[harmonic transition-state theory on optB88-vdW//rev-vdW-DF2] breakdown of CH₃C(CH₂)CHC(CH₂)(CH₃)O already adsorbed on ruthenium (101̄5) into CH₃C(CH)CH₂* and CH₃C(CH₂)O* (remark: the same calculation in rev-vdW-DF2 missed its lab check on barriers): log10(k1/s⁻¹), forward step, T = 200 °C = 5.4, log10(k1/s⁻¹), forward step, T = 300 °C = 6.8, log10(k1/s⁻¹), forward step, T = 400 °C = 7.7, log₁₀(k_−1/s⁻¹), reverse step, per site with θ = 1 for each reacting adsorbate, T = 300 °C = -1.0